Calculated properties

optB88-vdW//rev-vdW-DF2 predicts that the reaction IrCp(CO)2(g) + 5/2 N2H4(g) → Ir(s) + 5 HCN(g) + 2 CO(g) + 5 H2(g) (remark: this method missed its lab check, putting depositions too far uphill) has a reaction energy (electronic) of 5.92 eV, a Gibbs free energy of reaction at 200 °C and 1 bar partial pressure of each gas of -1.34 eV, a Gibbs free energy of reaction at 300 °C and 1 bar partial pressure of each gas of -2.53 eV and a Gibbs free energy of reaction at 400 °C and 1 bar partial pressure of each gas of -3.74 eV.

scalar-relativistic MP2 gives the He + La system (two neutral atoms in free space) (energies in the center-of-mass system, collision at zero impact parameter, lowest state found) (remark: not checked against measurements) a distance of closest approach at 1 eV of 1.967 Å, a distance of closest approach at 3 eV of 1.645 Å, a distance of closest approach at 10 eV of 1.311 Å, a distance of closest approach at 30 eV of 1.000 Å, a distance of closest approach at 100 eV of 0.710 Å and a distance of closest approach at 300 eV of 0.487 Å.

optB88-vdW//rev-vdW-DF2 predicts that CH<sub>3</sub>NCH<sub>2</sub>* + O* -> CH<sub>3</sub>NCH* + OH* on Mo (321) (remark: not checked against measurements) has an energy of reaction with all species adsorbed separately of 0.32 eV.

rev-vdW-DF2 gives the reaction Al(N(CH3)2)2Cl* → Al(N(CH3)2)2* + Cl* on Al-terminated Al3Ta(110) (remark: this method puts whole depositions too far uphill) an energy of reaction with all species adsorbed separately of 0.64 eV.

r²SCAN+rVV10 gives anatase TiO2 with 1 Ce for Ti in 16 formula units (stress-free, space group C2, the ideal anatase cell's axes a ≤ b) (remark: not checked against measurements) a cell length a of 3.803 Å, a lattice parameter b of 3.803 Å, a unit cell parameter c of 9.711 Å, a volume per f.u. of 35.11 Å³ and a maximum lattice angle deviation from 90° of 0.1 degrees.

transition-state theory on rev-vdW-DF2//r²SCAN+rVV10 gives the reaction Hf(NMe2)4 → Hf(NMe2)3* + NMe2* (Hf(NMe2)4 = tetrakis(dimethylamido)hafnium) at a full inhibitor layer of ethanol (bound by EtOH → C2H5O* + ½ H2; 6.7 per nm²), less one molecule per cell, on clean W(110) surface (1.48 nm² periodic slab, gas held at 10 Pa) (remark: not checked against measurements; from a constrained structure, not a true saddle; its electronic state is in doubt; the reference layer relaxed to a lower form; with estimated vibrations) a base-10 logarithm of the unimolecular rate constant from the adsorbed state in s⁻¹ at 250 °C of -20.9.

LAK on r²SCAN geometries gives an O atom (bonded to 3 In and 1 Ga; 2.80 Å from the defect) at interstitial H (charge -1; as H on metal; nearest metals Ga at 1.5 Å, In at 2.3 Å, In at 2.5 Å, In at 3.3 Å and Ga at 3.4 Å) in a-In-Ga-O (cation ratio In:Ga = 3:1) (remark: such values missed their lab check; a learned potential made the glass; usually not the lowest form at this charge; includes a lasting rearrangement of the glass; the sign means little, as η is near 1) a NQCC C_Q for ¹⁷O of 2.44 MHz.

HSE06 ΔSCF on r²SCAN+rVV10 geometries gives a C atom (bonded to 3 H and C; one of 3 alike) of intact adsorbed AlEt3 on amorphous Si<sub>3</sub>N<sub>4</sub> surface with 4.3 NH<sub>2</sub> and 4.3 NH groups per nm² (coverage 0.86 × 10¹⁴ cm⁻²) (remark: its lab check passed, but had no case like this; one small patch, and a learned potential made the glass; the surface is metastable, as it has a lower form) a binding energy E<sub>b</sub> of the carbon 1s level with respect to the vacuum level of the surface without adsorbates (calibrated to one measured line) of 288.15 eV.

r²SCAN+rVV10 gives wurtzite AlN carrying Be on the cation sublattice at 2.08% site occupancy and O on the anion sublattice at 2.08% site occupancy (fully relaxed, one Al<sub>47</sub>BeN<sub>47</sub>O SQS, uniform switching through the layered hexagonal (P6_3/mmc) structure) (remark: not checked against measurements) a ferroelectric switching barrier of 225.8 meV per formula unit, an energy of the switched state referenced to the as-built state, dopants staying on the same sites of 0.0 meV per formula unit and a ferroelectric polarization P<sub>s</sub> along c, half of the total reversal 2P_s of 134.7 μC/cm2.

r²SCAN + Landauer transport predicts that the O interstitial at the (-5 -3 4)/(-3 2 1) asymmetric GB (31°) of θ-CuAl<sub>2</sub> (site no. 3 of 88 in order of increasing energy from a machine-learning potential, 0.91 solutes per nm²) (remark: this method missed its lab check on pure metals' clean boundaries) has an added area-specific resistance vs. the undoped boundary of 0.080 fΩ m², a Sharvin-corrected specific resistance of 1.08 fΩ m², an average probability that an electron coming from the (-5 -3 4) grain is reflected of 51.3 %, an average probability that an electron coming from the (-3 2 1) grain is reflected of 49.8 % and a Landauer conductance divided by cross-sectional area of 0.4684 ×10¹⁵ S/m².

r²SCAN+rVV10 gives a top Hf atom (originally bonded to 5 F and 1 O) carrying 4 hfac (the surface has 4 F fewer) on amorphous HfO<sub>2</sub> (6.7 F nm⁻²) (1.19 nm² surface cell) (remark: a state may be metastable; crowded by its periodic images; one patch of a glass that a learned potential made; the surface is metastable, as it has a lower form) a net Bader charge on the Hf atom of 2.79 e, a total ligand charge from Bader analysis of -3.08 e, a Δz of the Hf atom (positive outward) of 1.06 Å, a smallest bond length linking the hafnium atom to the surface of 1.90 Å and a residual coordination number of the Hf atom to the surface of 2.

r²SCAN-D4//ωB97X-D3(BJ) gives the gas-phase dissociation TaCl3(OMe) → TaCl3 + OCH3 (remark: not checked against measurements; a ground state's spin is unsure) a bond cleavage energy at 0 K of 4.42 eV.

HSE06 on r²SCAN geometries (VASP) gives Si-site Zr substitution at the I3 (T2) fault lying in the (0001) plane of Si (space group No. 194) (charge state 0, relative to its bulk site) (remark: not checked against measurements) an E<sub>seg</sub> (hexagonal stacking, 1.2 Å from the fault midplane) of 0.514 eV and a site energy at 2.0 Å from the fault center (cubic stacking) of -0.013 eV.

ωB97M-V/C-PCM//B3LYP-D4 gives Si–Si bond rupture in aqueous medium with HF as the etching species (silicon represented by the cluster SiH<sub>2</sub>(OH)–SiH<sub>3</sub>) (explicit solvation by 3 further H2O, 1 mol dm⁻³ etchant, by an associative mechanism) (remark: this method missed its lab check; the change with temperature is unreliable) a lg(k/s⁻¹) per bond from Eyring theory at 80 °C and c(etchant) = 1 mol/L of -2.1.

rev-vdW-DF2 gives the surface reaction Ti(C<sub>2</sub>H<sub>4</sub>)Br<sub>3</sub>(a) → TiBr<sub>3</sub>(a) + C<sub>2</sub>H<sub>4</sub>(a) over Al-terminated TiAl(110) (γ phase) (remark: this method missed its lab check) an activation energy from the adsorbed reactant of 0.54 eV.

B2GP-PLYP-D3(BJ)//ωB97X-D3(BJ) predicts that MoCl<sub>4</sub>⁻ formation through loss of neutral OH in DEA to gaseous MoCl<sub>4</sub>(OH) (remark: not checked against measurements) has a thermochemical threshold at 0 K of -0.05 eV.

r²SCAN+rVV10 gives a coherently strained Re film on clean W-terminated WC(0001) (1 ML film) an electronic work function (EWF) of 4.81 eV, a shortest interfacial bond length to substrate W of 2.59 Å, a first-layer Bader charge per atom of -0.32 e, an absolute value of the Hirshfeld-projected spin moment per atom, top layer of 0.00 μB and a top-layer ε<sub>d</sub> relative to E<sub>F</sub> of -0.39 eV.

r²SCAN-D4//ωB97X-D3(BJ) gives SO<sub>2</sub>(OH)⁻ formation through loss of neutral OH in DEA to gaseous H<sub>2</sub>SO<sub>4</sub> (parent molecule: sulfuric acid) (remark: not checked against measurements) a thermochemical threshold at 0 K of 0.64 eV.

LAK on r²SCAN geometries predicts that an In atom (bonded to 4 O; to 5 O without the defect; 2.44 Å from the defect) at an O vacancy (charge +2; the missing O was bonded to 2 In, 1 Ga and 1 Zn; nearest metals Ga at 2.1 Å, Zn at 2.4 Å, In at 2.4 Å, In at 2.6 Å and Ga at 3.2 Å) in amorphous phase of In-Ga-Zn-O with 2:1:2 cation stoichiometry (remark: such values missed their lab check, which had only other elements; a learned potential made the glass) has a quadrupole coupling constant C_Q of ¹¹⁵In of -268 MHz.

ωB97X-D3(BJ) predicts that gaseous Rh(OAc)3⁺ (doublet, cation of: tris(acetato)rhodium) has a zero point energy (ZPE) of 4.276 eV.

LAK + Boltzmann transport with a constant relaxation time gives PbAu<sub>2</sub>P<sub>2</sub> (space group No. 63) (r²SCAN meta-GGA geometry, axes labelled b, c, a from longest to shortest) (remark: the same calculation in r2SCAN missed its lab check on Hall coefficients for a constant mean free path) a 295 K ordinary Hall coeff. (low field, B along a, − for electrons, + for holes) of 3.91 ×10⁻¹⁰ m³/C, an ordinary low-field Hall coefficient R<sub>H</sub> for B ∥ b at 295 K (negative for electrons) of -1.60 ×10⁻¹⁰ m³/C, a weak-field ordinary Hall constant at 295 K for a c-axis field (positive if hole-like) of 0.182 ×10⁻¹⁰ m³/C and an ordinary Hall effect (OHE) coefficient averaged over orientations at 295 K (weak field, negative for electrons) of 0.832 ×10⁻¹⁰ m³/C.

DFT-r2SCAN gives an O atom (bonded to 3 In and 1 Zn at 1.89 to 2.29 Å) in amorphous InGaZnO<sub>4</sub> quenched at 3 K/ps (pristine, quenched model 7) (remark: such values missed their lab check; a learned potential made the glass) a NQCC C_Q for ¹⁷O of 1.19 MHz and an asymmetry parameter of the nuclear quadrupole interaction of 0.33.

r²SCAN+rVV10//rev-vdW-DF2 predicts that CCHCHO* + O* -> CCHCO* + OH* on Cu (111) (remark: the same calculation in rev-vdW-DF2 missed its lab check) has a ΔE‡ from the separately adsorbed reactants of 1.35 eV.

rev-vdW-DF2//r²SCAN+rVV10 gives the reaction SiH3(NiPr2) → SiH3* + NiPr2* (dissociative adsorption) on Ru(0001), with a quarter layer of O in hcp hollows (2×2) (1.01 nm² cell) (remark: r2SCAN+rVV10 missed its lab check on barriers; a barrierless path may exist; other bonds change too) a reverse reaction barrier of 0.11 eV.

DFT-PBEsol gives pseudomorphic Ni/Ir(110) (remark: the same calculation in r2SCAN+rVV10 missed its lab check on wetting; two layers have merged into one denser, buckled layer) a layer 3 addition energy per atom, relative to the equilibrium bulk metal of 0.08 eV.

DFT-r2SCAN predicts that near-interface N vacancy in Si<sub>4</sub>O<sub>5</sub>N<sub>2</sub>/Si(001) (2.1 Å deep in amorphous Si<sub>4</sub>O<sub>5</sub>N<sub>2</sub> measured from interface 1, site bonded to 3 Si atoms, Fermi level at the VBM of Si, N<sub>2</sub> molecules as reservoir) (remark: one site in one model; includes a wider rearrangement of the stack; not converged with the cell's size; not checked against measurements) has a formation energy for a defect charge of -1 of 4.57 eV.

binary-encounter-Bethe (BEB) theory on Hartree-Fock orbitals with an ωB97M-V threshold predicts that gaseous SbH2(SH) (name: dihydrido(sulfanyl)antimony) (remark: not checked against measurements) has a σ<sub>max</sub> (total electron-impact ionization) of 9.62 Å² and an incident electron energy at maximum ionization cross section of 56 eV.

r²SCAN on r²SCAN+rVV10 geometries gives a surface Al atom (bonded to 3 O, and to O of the adsorbate; 0.5 Å above the adsorbate-free surface's top heavy atom) beside reacted acetylacetone (enol) (split into C5H7O2 (on Al) and H (on O)) on bare α-Al<sub>2</sub>O<sub>3</sub> (0001) substrate (coverage 0.73 × 10¹⁴ cm⁻²) (remark: other products may be lower) an Al Bader charge (ground state) of 2.49 e and an atoms-in-molecules (AIM) charge on Al with the core vacancy present and its charge counted of 2.98 e.

DFT-HSE06 predicts that a Si atom (bonded to 4 O at 1.59 to 1.64 Å; 3.5 Å from the defect's centre; 0.6 Å into the amorphous SiO2 from the interface) at interstitial H (charge +1; 0.4 Å into the orthorhombic Hf0.5Zr0.5O2 from the interface) in a stack of orthorhombic Hf0.5Zr0.5O2(100) on amorphous SiO2 (remark: one small model of the interface; the alloy is an ordered stand-in) has a q<sub>IAO</sub>(Si) in the ground state of 1.76 e.

HSE06 on r²SCAN geometries predicts that a Zn atom (bonded to 4 O at 1.93 to 2.01 Å) in a-In-Zn-O (cation ratio In:Zn = 1:1) (pristine, quenched model 3) (remark: such values missed their lab check; a learned potential made the glass) has a ⁶⁷Zn C_Q of -18.0 MHz.

optB88-vdW//rev-vdW-DF2 gives the decomposition of adsorbed cyclo[CH(SiI<sub>3</sub>)CHCHCHCH] to adsorbed cyclo[CH(SiI<sub>2</sub>)CHCHCHCH] and adsorbed I on Si-terminated tetragonal MoSi<sub>2</sub>(112) (remark: not checked against measurements; the surface itself rearranges) an energy of reaction with all species adsorbed separately of -1.26 eV.

r²SCAN+rVV10 predicts that SiHMe3 adsorbed on α-cristobalite SiO2(101) with 4.9 single silanols per nm² (intact molecule, surface coverage 0.61 nm^-2) has a sum of the net atomic Bader charges over the adsorbate of 0.03 e and an adsorbate-induced shift of the vacuum level of -0.22 eV.